First-principles data

r2SCAN meta-GGA gives an O atom (bonded to 3 In; 2.80 Å from the defect) at an O vacancy holding one H (charge +1; as H on metal; the missing O was bonded to 2 In and 1 Ga; nearest metals Ga at 1.9 Å, In at 2.1 Å, In at 2.7 Å, In at 3.5 Å and In at 3.6 Å) in amorphous InGaZnO4 (remark: such values missed their lab check; a learned potential made the glass) a quadrupole coupling C_Q of ¹⁷O of 5.28 MHz and a field-gradient asymmetry η of 0.63.